Calculated properties

Pt2ZrTiS8, sheet | PBEsol (remark: doubtful) | CBM effective mass 0.45 m_0
Al2SrB2O7 [R32] | r2SCAN+rVV10 | CBM effective mass 0.53 m_0
AlScGaInO6 [Cm], +2.4% biaxial strain in the (001) plane, other dimensions held | BLYP | CBM effective mass 0.33 m_0
In2Sc5N7 [R-3m] | LDA | CBM effective mass 0.48 m_0
h-BN [P63/mmc] | rVV10 | CBM effective mass 0.55 m_0
Na2Zn2CSe [P4mm] | PBE+D3(BJ) | CBM effective mass 0.12 m_0
Re3S4Cl [P-1], +3% biaxial strain in the (001) plane | PBE+D3(BJ) (remark: doubtful) | CBM effective mass 1.23 m_0
ZrAl2SrO6 [R32] | PBEsol | CBM effective mass 1.50 m_0
Ca4PSbO [I4mm], -0.8% biaxial strain in the (001) plane | PBE | CBM effective mass 0.26 m_0
Bi5SbSe9, isolated sheet | LDA | CBM effective mass 0.10 m_0
Tl2ClI [Amm2], -4.5% uniaxial strain along [100], other dimensions held | GLLB-SC | CBM effective mass 0.34 m_0
Mg2GeTiO6 [Cc], on the lattice of Mg2GeSiO6 | LDA (remark: doubtful) | CBM effective mass 1.00 m_0